DFT results

Calculations on the band of the O-H stretch of hydrogen-bonded OH bonded to Si (one mode per cell) at the reacting site after the step O-H* + SiMe3Cl → O-SiMe2Cl* + CH4 on amorphous SiO2 with a surface OH density of 4.1 nm⁻² (1.5 nm² cell) with rev-vdW-DF2 (remark: such values missed their lab check in r2SCAN+rVV10; one small patch, and a learned potential made the glass; the product may have lower forms) yield a harmonic wavenumber of 3418 cm-1.